the reaction CH3CH2I* → CH2CH2I* + H* on Ru(0001) precovered with 0.6 cymene per nm², 1.59 nm² cell, cymene: p-cymene by rev-vdW-DF2 (remark: this method missed its lab check on clean surfaces' barriers; the saddle is mainly another motion than the bond's breaking; a reactant or product has no intact minimum; the clean surface's cell may differ in width; the clean surface's value is doubtful; further bonds break past the saddle) -> ΔE$_{TS}$ relative to the clean surface (gas-phase reference for both) 0.18 eV